Computed values

PbYbZn, thin (10-10)-oriented layer, ca. 8 Å thick, outermost zinc exchanged for lithium
functional: DFT (r2SCAN)
work function: 3.72 eV

Ba2CaAlGaP4 (space group Cm)
functional: hybrid DFT (HSE06)
excess enthalpy over a mechanical mixture of C2/m Ba2CaAl2P4 and C2/m Ba2CaGa2P4: 0.558 meV/atom